First-principles data

1. the product complex of the gas-phase ligand exchange SnH2Cl2 + AlH3 → SnH3Cl + AlH2Cl, singlet: ωB97X-D3(BJ) relative entropy at 298 K and 1 bar (vs. separated reactants) -133.3 J/(mol K), Cl–Al distance for the extra bond between the two reactants 2.40 Å, MBO(Cl–Al) for the additional bond between reactants 1 and 2 0.47, overall charge on the first reactant's atoms by Hirshfeld (stockholder) partitioning 0.06 e
2. addition reaction MoOCl3 + Si2H6 → Mo(SiH3O)(SiH3)Cl3 in the gas phase: transition-state theory with Eckart tunneling on ωB97M-V//ωB97X-D3(BJ) (ωB97X-V for some structures) (remark: not checked against measurements; may be far slower at low pressure) log10(k∞/k_coll) at 100 °C -16.3, log10(k∞/k_coll) at 200 °C -14.2, log10(k∞/k_coll) at 300 °C -12.8, log10(k∞/k_coll) at 400 °C -11.7
3. adsorbate-free GaP(110), reaction NH3(g) → NH2* + H* (dissociative adsorption; NH2 goes to the Ga atom and H to the P atom) at two bonded surface atoms (bare Ga and bare P), 1.25 nm² surface cell: HSE06-D3(BJ)//r2SCAN+rVV10 (remark: r2SCAN+rVV10 missed its lab check on barriers) barrier height ΔE‡ referenced to the adsorbed reactant state 2.05 eV, transition-state energy relative to the separated reactants 0.59 eV, barrier ΔE‡ to the back reaction 1.10 eV
4. Co atom dissolved interstitially in amorphous GeO2, q = 0, mean over supercells: r2SCAN (remark: a learned potential made the glass; charge or spin leaves the guest in some cells) Bader charge of Co at the migration saddle point 0.96 e, net spin moment at the migration saddle point 3 μB, distance between Co and the closest neighboring atom in the activated state of migration 1.95 Å, transition-state strain energy of the glass matrix for migration 3.27 eV
5. a Si vacancy near the interface of SiO2 on Si0.5Ge0.5(001) strained to Si, 7.9 Å into the Si0.5Ge0.5 from interface 1, at a site bonded to 2 Ge + 2 Si, Fermi level at the VBM of Si0.5Ge0.5, against Si: HSE06 (remark: one site in one model; not checked against measurements) E_form(q = 0) 3.19 eV, E_form(q = -1) 3.44 eV, E_form(q = -2) 3.94 eV
6. CO(ads) on freestanding ML-MoSe2, molecular adsorption, coverage 0.66 nm⁻²: RPBE-D3//r2SCAN+rVV10 (remark: not checked against measurements) adsorption energy (negative if bound) -0.14 eV
7. a shorted capacitor of polar (Pca21) Hf0.5Zr0.5O2 (001) between Ti-ended TiN(111) electrodes, 8 cation planes thick, ordered alloy, rock-salt TiN strained to fit the film, abrupt single-domain model, polarization counted from cubic fluorite, polarized from bottom to top, with one O vacancy between cation planes 2 and 3 from the bottom, on a site that is fourfold in the bulk, one per 79 Å², neutral cell, planes counted from the interface that the polarization points away from: r2SCAN+rVV10 (remark: not checked against measurements; the film became distorted at an interface) average cation charge from Bader analysis in cation layer 7 2.54 e, average cation charge from Bader analysis in cation layer 8 1.96 e
8. Cl diffusion along the Σ11 (113)[1-10] symmetric tilt grain boundary in fcc Cu: RPBE (remark: the same calculation in r2SCAN missed its lab check) energy of Cl in the substitutional position above its ground-state configuration there 0.00 eV, energy of the Cl–vacancy complex on Cu sites above the most stable Cl configuration there 0.09 eV, E(Cl interstitial or interstitialcy) − E(most stable Cl state there) 1.29 eV
9. gaseous FeH2(CO), name: carbonyldihydridoiron: G0W0@ωB97X-D3(BJ)//ωB97X-D3(BJ) (remark: not checked against measurements; a ground state's spin is unsure) binding energy of occupied level 13 counted down from the HOMO, degenerate levels counted once 18.0 eV, binding energy of occupied level 14 counted down from the HOMO, degenerate levels counted once 20.9 eV, binding energy of occupied level 15 counted down from the HOMO, degenerate levels counted once 37.2 eV
10. zinc-blende ZnS(110) at one H2S per top Zn, of which 1/3 have split into SH and H, surface Zn atom (bonded to 3 S, and to Cl of the adsorbate; 2.0 Å below the adsorbate-free surface's top heavy atom) beside reacted HCl (split into Cl (on Zn) and H (on S)), at a coverage of 0.82/nm²: HSE06 ΔSCF on r2SCAN+rVV10 geometries (remark: its lab check passed, but had no case like this; the surface is metastable, as it has a lower form; other products may be lower) Zn 2p3/2 chemical shift referenced to the substrate's own Zn 2p3/2 line -0.22 eV
11. inward diffusion of Si at the Al-terminated γ-TiAl(110) surface, indices of the four-atom cell, 1.5 Si atoms/nm², from its most stable site up to 2.15 Å deep to that 2.15 to 5 Å deep: RPBE on rescaled rev-vdW-DF2 geometries (remark: not checked against measurements; a whole plane shifted sideways, so it may depend on the slab's size; metastable, as a structure with a displaced host atom lies over 1 eV lower; the saddle leads to a state with a displaced host atom; not the effective barrier, as the route passes a lower minimum that would trap the atom) transition-state energy relative to the initial state, excluding zero-point energy 1.02 eV
12. GaN, manganese-lithium pair (MnGa–LiGa), charge -2, spin 2, about Cs symmetry, nucleus: Ga with 4 N at 1.93 to 1.96 Å, 3.23 Å from the atom with the most spin, mean of 2 alike: HSE06 (remark: the isotropic part lacks core polarization) principal value of A(⁶⁹Ga) closest to zero 11.3 MHz, ⁶⁹Ga A-tensor eigenvalue of intermediate magnitude 12.1 MHz, largest-magnitude principal value of the ⁶⁹Ga hyperfine tensor 13.9 MHz
13. alpha-Al2O3, cadmium incorporated on the aluminum sublattice (CdAl), charge 0, spin 1/2, about C1 symmetry, nucleus: O with 3 Al at 1.83 to 1.95 Å and 1 Cd at 2.23 Å, 2.67 Å from the atom with the most spin: r2SCAN on HSE06 geometries ¹⁷O quadrupolar coupling constant CQ 2.18 MHz, spin-up minus spin-down electron count in the atom's Voronoi cell 0.065 electrons
14. NiSi2 (space group Fm-3m), fluorite lattice, pulled along [110], free to deform laterally and in shear: PBEsol (remark: past the first instability in r2SCAN) Cauchy stress at 25% tensile strain 19.1 GPa
15. 4H-CSi, sulfur-carbon pair (SC–CSi), 4H crystal, complex on hexagonal (h) carbon and cubic (k) silicon sites, Q = +1, electron spin 1/2, roughly Cs geometry: DD-PBE0 on HSE06 geometries integrated spin density summed over all C sites 0.69 electrons, integrated spin density summed over all S sites 0.04 electrons, integrated spin density summed over all Si sites 0.26 electrons
16. pristine GaSb(110) surface, etch step *Ga + *SbH2 + HF(g) → *Ga-F + SbH3(g) (HF turning SbH2 into SbH3; once the site has reacted with 2 HF), surface unit cell of 1.58 nm²: rev-vdW-DF2//r2SCAN+rVV10 (remark: not checked against measurements; a higher saddle may lie on the way; the reference surface relaxed to a lower form) intrinsic barrier from the adsorbed state 0.85 eV, transition-state energy relative to the separated reactants 0.38 eV, ETS − E_products(ads) 0.13 eV
17. amorphous In-Ga-O with In:Ga = 2:1, O atom (bonded to 3 In and 1 Ga at 1.93 to 2.27 Å), sample 8, generated by quenching, no defect introduced: r2SCAN (remark: such values missed their lab check; a learned potential made the glass) ¹⁷O quadrupole coupling constant (C_Q) -2.35 MHz, asymmetry parameter η of the electric field gradient tensor 0.50
18. hydroxylated anatase TiO2(001) slab with 4.7 terminally bound OH per nm² of surface, surface Ti atom (bonded to 5 O, and to O of the adsorbate; 1.5 Å below the adsorbate-free surface's top heavy atom) beside the adsorbed product of the step O-Ti(OMe)3* + H2O → O-Ti(OH)(OMe)2* + MeOH (earlier: Ti(OMe)4 monomer binds at O-H and loses OMe as MeOH), at a coverage of 0.78/nm²: r2SCAN on r2SCAN+rVV10 geometries (remark: the real surface's full reconstruction is left out; the product may have lower forms) net Bader charge of the titanium atom in the ground state 2.34 e, Bader charge of Ti with the core hole (hole charge included) 2.12 e
19. C (space group Fd-3m), substitutional osmium dopant (OsC), charge +1, spin 1/2, about D2d symmetry, nucleus: C with 4 C at 1.54 to 1.56 Å, 2.97 Å from the atom with the most spin, mean of 8 alike: HSE06 isotropic ¹³C hyperfine coupling constant -1.37 MHz, dipolar ¹³C hyperfine coupling constant T (A∥ = a_iso + 2T) 0.63 MHz, spin-up minus spin-down electron count in the atom's Voronoi cell -0.001 electrons, p-projected spin magnetization within the atom's PAW sphere -0.001 electrons
20. amorphous Ga-Zn oxide (Ga:Zn = 1:1), O atom (neighbours Ga at 1.88 Å (which has 4 O), Ga at 1.92 Å (4 O), Ga at 1.98 Å (4 O); 1.92 Å from the defect) at an O vacancy (charge +2; the missing O was bonded to 2 Ga and 2 Zn; nearest metals Ga at 1.8 Å, Ga at 2.4 Å, Zn at 2.5 Å, Zn at 2.8 Å and Zn at 2.8 Å): LAK with a full core hole on r2SCAN geometries (remark: such values missed their lab check; a learned potential made the glass; includes a lasting rearrangement of the glass) change in oxygen K-edge X-ray absorption onset energy from that of the same atom without the defect 0.04 eV, O K-edge XAS centroid shift vs. the same atom in the defect-free structure -0.27 eV
21. carbon-doped oxide (SiCOH) with one CH3 for every three Si (amorphous Si30C10O55H30 model), reaction Si-CH3 + CH3OH → Si-OCH3 + CH4 of one molecule with one Si-CH3 bond, attack on Si bonded to 3 O and 1 C, cleaving one 1.83 Å bond to C that carries 3 H and 1 Si, at 110°, 111° and 112° to that bond, site chosen for low product energy: PBE0-D3(BJ) on r2SCAN+rVV10 geometries (remark: the glass is a bond-switching model) calculated gamma-point energy gap of the simulation cell before exposure to the molecule 8.00 eV, calculated band gap Eg of the simulation cell (Γ point, pre-reactive complex) 6.99 eV, calculated supercell bandgap at the Γ point in the transition state 6.88 eV, calculated Eg (supercell, Γ, product state) 7.60 eV
22. TS1 of aqueous Si-N scission by OH⁻ (silicon nitride modeled as the cluster Si(NH2)3-NH2), 6 further explicit waters, etchant at 1 mol/L, associative path; at this point: Si-O forms: ωB97M-V/SMD//B3LYP-D4 Wiberg index of the scissile Si–N bond to the leaving group 0.72, IAO charge on the central Si atom 1.72 e, IAO atomic charge on the departing N atom -1.01 e, WBI(Si–O, forming) 0.15
23. the reaction RuCp2* → Ru(Cp)* + (Cp)* on Al/Ru-terminated RuAl(110): RPBE//rev-vdW-DF2 (remark: the path may rise further; only an estimate, as no saddle converged) Ea,app (from the gas-phase reactant) 2.53 eV
24. hexagonal La2O3 (space group P-3m1), Hf on La's site next to Zr on La's site, charge +2, on the O site with 4 La at 2.37 to 2.45 Å, atom: O with 1 Hf at 2.16 Å, 1 Zr at 2.16 Å and 2 La at 2.53 Å, 2.2 Å from the defect: HSE06 ΔSCF on r2SCAN geometries (remark: such values missed their lab check) O 1s XPS chemical shift vs. the equivalent site in the defect-free crystal 0.68 eV, O 1s binding energy minus its site-averaged value in the defect-free lattice 0.81 eV